Simulation summary

r2SCAN meta-GGA run on Zr2Co in I4/mcm finished: shear modulus = 29 GPa, modulus of elasticity = 81 GPa